Computed values

PET-MAD-S 1.6 (machine-learned potential) predicts that ZrRhPdAu [Pmmm, No. 47] (remark: without LO-TO splitting) has a maximum zone-center phonon frequency (no LO-TO splitting) of 187 cm⁻¹.

MACE-MPA-0+D3(BJ) (machine-learned potential) gives Li2SnGeBr6 [R3, No. 146] a V/N of 27.5 Å3/atom.

HSE06 predicts that NaBi2TaO6 [R3, No. 146] (+3% biaxial strain in the (10-10) plane, other dimensions held) has a theoretical VBM–CBM gap of 4.24 eV.

SevenNet-l3i5 (machine-learned potential) gives SrLaPt2Sb2 [P-3m1] (remark: without LO-TO splitting) a maximum zone-center phonon frequency (no LO-TO splitting) of 161 cm⁻¹.